Computed values

Task: estimate the HSE06 result for GeSi₂O₆ [C2].
Answer: enthalpy of formation -2.50 eV atom⁻¹

Experiment gives TiSe (phase not stated) a formation enthalpy of -222 kJ/mol (298.15 K, provisional value, uncertainty 42 kJ/mol, phase homogeneity range uncertain, calorimetry).
Task: estimate the r2SCAN result for NiAs-type titanium monoselenide [P6₃/mmc].
Answer: enthalpy of formation -1.25 eV atom⁻¹